compound  system  functional  remark  result
a-SiO2 with a free-OH surface coverage of 1.4 groups/nm²  etch step (*O)2SiF2 + H2O(g) → (*O)SiF2(OH) + *OH (H2O breaking the Si-O back bond; once the site has reacted with 1 HF), 1.45 nm² slab cell, reaction at the Si with starting bonds of 1.58 and 1.58 Å to F and 1.59 and 1.60 Å to O, of which the 1.60 Å one is cleaved  RPBE//r²SCAN+rVV10  r2SCAN+rVV10 missed its lab check on barriers; one patch of a glass that a learned potential made; one site of one small amorphous model; the surface is metastable, as it has a lower form  Ea (from the adsorbed state) 0.95 eV; E(TS) − E(separated reactants) 1.10 eV; reverse barrier 0.83 eV; overall Ea (max. rise from any state to a later state) 1.10 eV
amorphous TiO2 surface with an OH density of 4.1 nm⁻²  reaction HfCp2Me2 → Hf(C5H5)2Me* + Me* (HfCp2Me2 = bis(cyclopentadienyl)dimethylhafnium), 1.46 nm² supercell  HSE06-D3(BJ)//r²SCAN+rVV10  r2SCAN+rVV10 missed its lab check on barriers; a lower path may exist; one patch of a glass that a learned potential made  activation barrier relative to the adsorbed state 0.69 eV; apparent barrier (transition state vs. separated reactants) -0.68 eV
Cu2O(100) slab with 5.6 bridge-bonded OH per nm² (native Cu oxide model)  reaction butanal → butanal* (bound by its C and its O), 1.43 nm² supercell  optB88-vdW//r²SCAN+rVV10  r2SCAN+rVV10 missed its lab check on barriers  activation barrier relative to the adsorbed state 0.88 eV; apparent barrier (transition state vs. separated reactants) 0.12 eV
otherwise hydrogen-terminated Si(001) 2x1 surface  reaction SbH3(g) → SbH2* + H* (dissociative adsorption; SbH2 goes to the Ge atom and H to the Si atom) at the two atoms of one dimer (bare Si and bare Ge), 2.36 nm² surface cell  RPBE//r²SCAN+rVV10  r2SCAN+rVV10 missed its lab check on barriers  Ea from the adsorbed state 0.27 eV; apparent activation energy (TS relative to the separated reactants) -0.03 eV; reverse barrier 1.79 eV
Si(100)-(2×1):H with one H on each dimer atom  etch step (*Si)Si(OH)3 + H2O(g) + NH3(g) → *SiH + NH3(g) + Si(OH)4(g) (H2O breaking the last Si-Si back bond, with NH3 as the proton's relay; once the site has reacted with 2 H2O), 1.18 nm² surface cell  rev-vdW-DF2//r²SCAN+rVV10  r2SCAN+rVV10 missed its lab check on barriers  Ea from the adsorbed state 0.65 eV; energy of the transition state relative to the isolated reactants -0.34 eV; barrier for the reverse step, starting from the adsorbed products 1.26 eV; max_(i<j) (Ej − Ei) along the reaction path, including desorption 0.65 eV
otherwise clean (10-10)-oriented GaN surface  reaction H* + H* → H2(g) (recombinative desorption) at two bonded surface atoms (Al-H and N-H), 1.32 nm² surface cell  RPBE//r²SCAN+rVV10  r2SCAN+rVV10 missed its lab check on barriers  activation energy Ea 1.87 eV; ΔE‡_rev (adsorbed products) 0.49 eV
amorphous SiOₓ with x = 1.5 (modelled as Si44O66)  reaction Si-Si + NH3 → Si-NH2 + H-Si of one molecule with one Si-Si bond, at one 2.34 Å bond picked as typical, with the attacked Si bonded to 2 O and 2 Si, and the leaving Si to 4 Si at angles of 96°, 97° and 104° to the bond  rev-vdW-DF2 on r²SCAN+rVV10 geometries  barely checked against measurements; the glass is a bond-switching model; other bonds change too; probably about 0.2 eV too low, to judge by coupled cluster on molecules; the highest of 2 saddles; includes the molecule's move from another atom, where it may react more easily  ΔE‡ relative to the molecule's lowest minimum beside the bond 3.19 eV
non-crystalline Si3N4 with 4.3 surface NH2 and 4.3 surface NH per square nanometer  reaction HCOOH → O2CH* + H* (by O-H scission, opening one of the surface's Si-N bonds), 1.16 nm² supercell  optB88-vdW//r²SCAN+rVV10  r2SCAN+rVV10 missed its lab check on barriers; its edge-sharing tetrahedra may be unusually reactive; one patch of a glass that a learned potential made; the saddle may be that of another motion; the slab has a lower form  activation barrier relative to the adsorbed state 0.35 eV; apparent barrier (transition state vs. separated reactants) -0.66 eV; highest barrier measured from an on-path minimum 0.44 eV
bare Ru(10-10)  etch step Cl2(g) → 2 Cl (each on 2 Ru) (Cl2 breaking its Cl-Cl bond), 0.92 nm² cell  r²SCAN+rVV10  not checked against measurements; no saddle was found; r2SCAN+rVV10's magnetism here may be an artefact  transition-state energy relative to the initial state of the path 0.00 eV
clean GaN(0001) with a 2×2 Ga-adatom reconstruction  reaction SiH4(g) → SiH3* + H* (dissociative adsorption; SiH3 goes to the Ga adatom and H to the Ga rest atom) at an adatom and the nearest rest atom (bare Ga and bare Ga), 1.05 nm² surface cell  HSE06-D3(BJ)//r²SCAN+rVV10  r2SCAN+rVV10 missed its lab check on barriers; other bonds change too  Ea from the adsorbed state 0.31 eV; apparent activation energy (TS relative to the separated reactants) -0.35 eV; energetic span of the reaction path (largest rise from any state to a later one) 0.31 eV
non-crystalline SiO2 with 1 mol of OH per 6 mol of Si (simulation cell Si36O75H6)  reaction Si-OH + H2O → Si-OH + H2O of one molecule with one Si-OH bond, bond with min. ETS among those tested  r²SCAN+rVV10  barely checked against measurements; the glass is a bond-switching model; probably about 0.2 eV too low, to judge by coupled cluster on molecules  ΔE‡ relative to the molecule's lowest minimum beside the bond 1.45 eV
Co(0001) (clean surface)  reaction TiCl4 → TiCl3* + Cl*, 0.84 nm² supercell  r²SCAN+rVV10  this method missed its lab check on barriers  activation barrier relative to the adsorbed state 0.20 eV; apparent barrier (transition state vs. separated reactants) -2.49 eV
NiAl(110), terrace coverage 6.5 Cl/nm²  etch step *AlCl2 + *Cl → AlCl3(g) (the Al is an adatom, and takes Cl from the terrace), 0.92 nm² surface cell  r²SCAN+rVV10  not checked against measurements; another form of the site takes a further ligand with no barrier; no saddle was found  transition-state energy relative to the initial state of the path 0.00 eV; max_(i<j) (Ej − Ei) along the reaction path, including desorption 1.80 eV
InF3 surface with (01-12) orientation  ligand transfer F* + Hacac → acac* + HF, which hands acac to a top In atom (originally bonded to 6 F), 1.17 nm² surface cell  HSE06-D3(BJ)//r²SCAN+rVV10  r2SCAN+rVV10 missed its lab check on barriers; the barrier may be largely the molecule's release from another site  Ea from the adsorbed state 0.58 eV; energy of the transition state relative to the isolated reactants -0.43 eV; barrier for the reverse step, starting from the adsorbed products 0.25 eV
Cu(111) whose terrace holds 1.1 F atoms per nm²  etch step *Cu + *F → CuF(g) (the Cu is an adatom, and takes F from the terrace), 0.88 nm² surface cell  r²SCAN+rVV10  not checked against measurements  energy barrier 0.16 eV; barrier for the reverse step, starting from the adsorbed products 0.18 eV; max_(i<j) (Ej − Ei) along the reaction path, including desorption 2.90 eV
amorphous Si2N2O with 1.7 NH2, 3.4 OH and 3.4 NH per nm²  reaction O-H* + Si2H6 → O-SiH3* + SiH4, 1.18 nm² cell  rev-vdW-DF2//r²SCAN+rVV10  r2SCAN+rVV10 missed its lab check on barriers; its edge-sharing tetrahedra may be unusually reactive; one patch of a glass that a learned potential made; the slab has a lower form  activation barrier relative to the adsorbed state 1.63 eV; apparent barrier (transition state vs. separated reactants) 1.21 eV
amorphous HfO2 with 6.7 OH per nm²  reaction O-H* + RuCpEt(CO)2 → O-Ru(C5H5)(CO)2* + C2H6 (RuCpEt(CO)2 = dicarbonyl(cyclopentadienyl)(ethyl)ruthenium), 1.19 nm² cell  optB88-vdW//r²SCAN+rVV10  r2SCAN+rVV10 missed its lab check on barriers; one patch of a glass that a learned potential made  activation barrier relative to the adsorbed state 1.70 eV; apparent barrier (transition state vs. separated reactants) 0.55 eV
AlN(10-10) surface terminated by one NH2 per top-layer Al and one H per top-layer N  reaction N-H* + Hf(NEtMe)4 → N-Hf(NEtMe)3* + HNEtMe (first ligand exchange), 0.93 nm² surface cell  HSE06-D3(BJ)//r²SCAN+rVV10  r2SCAN+rVV10 missed its lab check on barriers; crowded by its periodic images  Ea from the adsorbed state 0.80 eV; apparent activation energy (TS relative to the separated reactants) -0.52 eV; ΔE‡_rev (adsorbed products) 0.41 eV; ΔE‡_overall, largest rise from any state to a subsequent one, desorption step included 0.80 eV
TiN(100) (clean surface)  reaction [C2H5O]* + MoO2Cl2 → Cl* + [C2H5O]MoO2Cl at a full inhibitor layer of ethanol (bound by EtOH → C2H5O* + ½ H2; 6.7 per nm²), 1.78 nm² supercell  rev-vdW-DF2//r²SCAN+rVV10  not checked against measurements; its electronic state is in doubt; the adsorbed precursor is ionized, so this holds only at about one per cell  activation barrier relative to the adsorbed state 1.77 eV
clean (10-10) facet of wurtzite-phase ZnO  reaction HfCl4 → HfCl3* + Cl* (dissociative adsorption), 1.34 nm² surface cell  RPBE//r²SCAN+rVV10  r2SCAN+rVV10 missed its lab check on barriers  Ea from the adsorbed state 0.28 eV; apparent activation energy (TS relative to the separated reactants) -1.61 eV; reverse barrier 0.26 eV
Mo(110) (clean surface)  reaction Hf(OiPr)4 → C12H27HfO4* + H* (by C-H scission; Hf(OiPr)4 = tetraisopropoxohafnium), 1.54 nm² supercell  RPBE//r²SCAN+rVV10  r2SCAN+rVV10 missed its lab check on barriers  activation barrier relative to the adsorbed state 0.82 eV; apparent barrier (transition state vs. separated reactants) 1.03 eV
H-covered Ge(001)-2×1  reaction SiCl2(g) + H* → SiHCl2* (insertion in a surface bond) at a surface Ge atom, 2.56 nm² surface cell  RPBE//r²SCAN+rVV10  not checked against measurements  Ea from the adsorbed state 0.51 eV; apparent activation energy (TS relative to the separated reactants) 0.66 eV; reverse barrier 1.88 eV; energetic span of the reaction path (largest rise from any state to a later one) 0.66 eV
4H-SiC(0001) with a single hydrogen atom chemisorbed on each first-layer Si atom  etch step (*C)3SiH + H2O(g) → (*C)3Si(OH) + H2(g) (H2O replacing H), 0.98 nm² surface cell  r²SCAN+rVV10  this method missed its lab check on barriers; on the hexagonally stacked one of this polytype's two terraces  Ea (from the adsorbed state) 1.62 eV; E(TS) − E(separated reactants) 1.51 eV; ΔE‡_rev (adsorbed products → TS) 2.52 eV
amorphous Al2O3 surface with an OH density of 7.2 nm⁻²  reaction C3H9OSi* + H2 → C3H10OSi + H* at a full inhibitor layer of chlorotrimethylsilane (bound by SiMe3Cl + H* → SiC3H9* + HCl; 2.7 per nm²), 1.11 nm² supercell  optB88-vdW//r²SCAN+rVV10  r2SCAN+rVV10 missed its lab check on layers' densities and losses; one patch of a glass that a learned potential made; the slab has a lower form  activation barrier relative to the adsorbed state 1.84 eV; apparent barrier (transition state vs. separated reactants) 1.74 eV
bare Pt(111)  reaction BuSH → C4H9S* + H* (by C-H scission; BuSH = butanethiol), 1.07 nm² cell  rev-vdW-DF2//r²SCAN+rVV10  r2SCAN+rVV10 missed its lab check on barriers; its electronic state is in doubt  activation barrier relative to the adsorbed state 0.92 eV; apparent barrier (transition state vs. separated reactants) -0.75 eV
hydroxylated monoclinic ZrO2(-111), with 4.5 bridging OH per nm²  reaction Mo(CO)6 → MoC6O6* (in which its C bonds to the surface's O), 1.33 nm² cell  optB88-vdW//r²SCAN+rVV10  r2SCAN+rVV10 missed its lab check on barriers  activation barrier relative to the adsorbed state 0.87 eV; apparent barrier (transition state vs. separated reactants) 0.15 eV
amorphous SiN:H network in which H makes up 20% of the atoms (Si44N62H26 cell)  reaction Si-N + H2O → Si-OH + H-N of one molecule with one Si-N bond, bond with min. ETS among those tested  r²SCAN+rVV10  barely checked against measurements; the glass is a bond-switching model; probably about 0.2 eV too low, to judge by coupled cluster on molecules  ΔE‡ relative to the molecule's lowest minimum beside the bond 0.65 eV
W(110) (clean surface)  reaction Mo(PhEt)2 → C16H19Mo* + H* (by C-H scission; Mo(PhEt)2 = bis(ethylbenzene)molybdenum) at a full inhibitor layer of (dimethylamino)trimethylsilane (bound by SiMe3(NMe2) → SiC5H14N* + ½ H2; 2.0 per nm²), 1.48 nm² supercell  rev-vdW-DF2//r²SCAN+rVV10  not checked against measurements; an unconfirmed saddle; other bonds change too; the inhibitors move aside, over an unknown barrier  activation barrier relative to the adsorbed state 1.71 eV
low-k organosilicate glass (SiCOH) with a 1:1 CH3:Si ratio (Si22C22O33H66 supercell)  reaction Si-O + H2O → Si-OH + H-O of one molecule with one Si-O bond, bond with min. ETS among those tested  PBE0-D3(BJ) on r²SCAN+rVV10 geometries  barely checked against measurements; the glass is a bond-switching model; probably about 0.2 eV too low, to judge by coupled cluster on molecules  ΔE‡ relative to the molecule's lowest minimum beside the bond 1.26 eV
a-SiCN:H with 39 at.% H (modeled as Si36N22C28H54)  reaction Si-N + H2S → Si-SH + H-N of one molecule with one Si-N bond, one typical site, d(Si–N) = 1.81 Å, ∠Si–N–Si = 109° and 123° to this bond, attacked Si coordination 1 H + 1 N + 2 C, leaving N coordination 3 Si  rev-vdW-DF2 on r²SCAN+rVV10 geometries  barely checked against measurements; the glass is a bond-switching model; probably about 0.2 eV too low, to judge by coupled cluster on molecules  ΔE‡ relative to the molecule's lowest minimum beside the bond 1.12 eV
amorphous HfF4 model  ligand transfer F* + BCl3 → Cl* + BFCl2, which hands Cl to a top Hf atom (originally bonded to 6 F), 1.39 nm² surface cell  r²SCAN+rVV10  this method missed its lab check on barriers; a ligand has nearly transferred in the adsorbed state; a lower path may exist; much of the barrier may be the way back from a partly reacted state; one site of one small amorphous model  Ea from the adsorbed state 0.12 eV